Computed values

According to r2SCAN+rVV10, the etch step (*O)3SiF + HF(g) → (*O)2SiF2 + *OH (HF breaking the Si-O back bond) on amorphous SiO2 with an areal fluorine density of 4.1 atoms/nm² (at the Si that starts bonded to F at 1.56, O at 1.61, O at 1.62 and O at 1.64 Å, whose 1.64 Å bond breaks, 1.45 nm² cell) (remark: one patch of a glass that a learned potential made; one site of one small amorphous model; the surface is metastable, as it has a lower form; charges from the smooth valence density) has a total Bader charge of the atoms that came from the gas (at the transition state) of -0.09 e and a total Bader charge of the atoms that came from the gas (with the products adsorbed) of -0.16 e.